Calculations on Ti$_{3}$GaC in No. 63 with DFT-r2SCAN yield a heat of formation of -0.76 eV per atom. Calculations on Ta$_{6}$C$_{5}$ in No. 12 with DFT-r2SCAN yield a minimum Ta–C interatomic distance of 2.13 Å. Calculations on BaAgAl in No. 14 with DFT-r2SCAN yield a bare conduction-electron plasma energy E$_{p}$ of 2.29 eV, a smallest eigenvalue of the unscreened plasma frequency tensor of 2.04 eV, a lowest plasmon energy of 8.82 eV, a plasmonic FOM (−Re ε/Im ε) at 633 nm of 0.29, a solar absorptance of an opaque sample of 42 % and a visible transmittance T$_{vis}$ at a film thickness of 10 nm of 35 %. Calculations on Sc2MgCo2 in Immm with DFT-r2SCAN yield a heat of formation of -0.10 eV per atom. With DFT-r2SCAN, we obtain for Ca$_{2}$ScHfO$_{6}$ in No. 14 a ρλ product along the least favorable axis of 55.0 ×10⁻¹⁶ Ω m² and a spin polarization of the current of -100 %. Calculations on Pt$_{2}$InSn in No. 59 with DFT-r2SCAN yield a reflectivity for light of wavelength 450 nm of 48 %, a reflectivity for light of wavelength 550 nm of 58 %, a reflectivity for light of wavelength 633 nm of 63 % and a reflectivity for light of wavelength 650 nm of 62 %. With r2SCAN+U+rVV10, we obtain for C10H26Co3N4O20P4 in P-1 a number of electrons in occupied 2p states per N atom of 3.5, a DOS-weighted average of E − E$_{VBM}$ over occupied N 2p states of -5.26 eV, a number of electrons in occupied 1s states per H atom of 0.5, a DOS-weighted average of E − E$_{VBM}$ over occupied H 1s states of -7.28 eV, a number of electrons in occupied 3d states per Co atom of 7.2 and a DOS-weighted average of E − E$_{VBM}$ over occupied Co 3d states of -2.20 eV. Calculations on hexagonal Ba$_3$NdO$_9$Ru$_2$ in P6$_3$/mmc, #194 with DFT-r2SCAN yield a mean Bader effective charge Q$_{B}$ of Ba of 1.61 e, a mean Bader effective charge Q$_{B}$ of Nd of 2.16 e, a mean Bader effective charge Q$_{B}$ of Ru of 1.94 e and a mean Bader effective charge Q$_{B}$ of O of -1.21 e.